Computed values

O39 Sr16 V12 (P1, #1); r²SCAN+U (remark: the magnetic order is undecided); net spin moment: 0.03 μB/atom